Calculated properties

B2 TiRu (Pm3̄m) by optB86b-vdW -> density of states within about 0.2 eV of the Fermi level 0.262 states/eV per atom, mean Fermi velocity 7.174 10⁵ m/s
ScIrPd (Imma) by GGA-PBEsol -> density of states within about 0.2 eV of the Fermi level 0.934 states/eV per atom
TiTa₂W₃ (P2/m), +1.2% isotropic strain within the (100) plane by GGA-PBE -> density of states within about 0.2 eV of the Fermi level 1.026 states/eV per atom, energy relative to the unstrained cell 5.170 meV/atom, mean in-plane stress, positive in tension 4.098 GPa
NbWS₄ (Cm), +1% isotropic strain within the (100) plane by LDA -> density of states within about 0.2 eV of the Fermi level 0.432 states/eV per atom
Pb₂AsVO₆ (Pmm2) by LAK -> density of states within about 0.2 eV of the Fermi level 0.176 states/eV per atom, spin polarisation near the Fermi level 76.17 %, largest spin moment on one atom 0.580 μB
Ge2SiC (P-4m2), +2% biaxial strain in the (001) plane, other dimensions held by GFN1-xTB (tight binding) -> density of states within about 0.2 eV of the Fermi level 0.085 states/eV per atom, energy relative to the unstrained cell 9.414 meV/atom, mean in-plane stress, positive in tension 4.074 GPa
PtPd2 (I4/mmm), +1% uniaxial strain along [100] by GGA-PBE -> density of states within about 0.2 eV of the Fermi level 2.089 states/eV per atom, energy relative to the unstrained cell 0.705 meV/atom, uniaxial stress, positive in tension 1.413 GPa
MnCuCd₂ (P4/mmm), +2.4% isotropic strain within the (001) plane by r²SCAN -> density of states within about 0.2 eV of the Fermi level 0.403 states/eV per atom, spin polarisation near the Fermi level -33.56 %, largest spin moment on one atom 3.970 μB
Ag₂Cu₃InSn₂ (Pm) by TPSS -> density of states within about 0.2 eV of the Fermi level 0.341 states/eV per atom
HfZrV2Si4 (Pmm2), at 10 GPa by r²SCAN -> density of states within about 0.2 eV of the Fermi level 0.425 states/eV per atom
tetragonal WSi2 (I4/mmm), -3% uniaxial strain along [100] by LAK -> density of states within about 0.2 eV of the Fermi level 0.077 states/eV per atom, energy relative to the unstrained cell 16.33 meV/atom, uniaxial stress, positive in tension -13.18 GPa
HfW₂VN₂ (P4mm), at 8 GPa by WC -> density of states within about 0.2 eV of the Fermi level 0.407 states/eV per atom
HfNiGe2Si2 (C2) by PW91 -> density of states within about 0.2 eV of the Fermi level 0.495 states/eV per atom
HfNbSe4 (P2/m), at 1 GPa by PBE+D3(BJ) -> density of states within about 0.2 eV of the Fermi level 0.421 states/eV per atom
Pt3Ag (Pm-3m), on the lattice of Pt3Zn by WC+SOC (remark: doubtful) -> density of states within about 0.2 eV of the Fermi level 0.882 states/eV per atom
Ti₄VCN₄ (Immm), -0.8% isotropic strain within the (001) plane by r²SCAN -> density of states within about 0.2 eV of the Fermi level 0.443 states/eV per atom, energy relative to the unstrained cell 2.548 meV/atom, mean in-plane stress, positive in tension -5.201 GPa
Ni3Cu5 (Cm), +0.75% biaxial strain in the (001) plane by GGA-PBEsol (remark: doubtful) -> density of states within about 0.2 eV of the Fermi level 0.778 states/eV per atom
TaN (P-62m) by r²SCAN -> density of states within about 0.2 eV of the Fermi level 0.086 states/eV per atom
delta-TiH₂ (Fm3̄m) by TPSS -> density of states within about 0.2 eV of the Fermi level 0.566 states/eV per atom, mean Fermi velocity 1.956 10⁵ m/s
In₂NP (P6̄m2) by GGA-PBE (remark: doubtful) -> density of states within about 0.2 eV of the Fermi level 0.195 states/eV per atom
SrFe₂HfO₆ (R32), lattice parameters set to SrAl₂HfO₆ values by LDA -> density of states within about 0.2 eV of the Fermi level 0.431 states/eV per atom, spin polarisation near the Fermi level -63.99 %, largest spin moment on one atom 2.415 μB
NiFe (R3̄m), +1.5% biaxial strain in (0001), no Poisson relaxation by r²SCAN -> density of states within about 0.2 eV of the Fermi level 0.909 states/eV per atom, mean Fermi velocity 3.652 10⁵ m/s, spin polarisation near the Fermi level -70.79 %, largest spin moment on one atom 2.874 μB [experiment: unstrained Fe0.5Ni0.5 (alloy, Fm-3m): ordered moment = 2.54 μB (single crystal, for Fe, 300 K, disordered, neutron scattering)]
NbSi₂ (Cmcm), lattice parameters set to ZrSi₂ values by vdW-DF -> density of states within about 0.2 eV of the Fermi level 0.500 states/eV per atom
RuCoNiSi₆ (I4mm) by rVV10 -> density of states within about 0.2 eV of the Fermi level 0.391 states/eV per atom